Computed values

Crystal, System, Method, Si-N Wiberg bond order (bond to the leaving group), Intrinsic atomic orbital charge on the central Si [e], Intrinsic atomic orbital charge on the leaving N [e]
sixth transition state in the aqueous cleavage of the Si-N bond of Si(NH2)2(OH)-NHSiH3 (a cluster model of silicon nitride) by HF, "2 further explicit waters, etchant at 1 mol/L, associative path; at this point: H transfer", ωB97M-V/SMD//B3LYP-D4, 0.42, 1.81, -0.94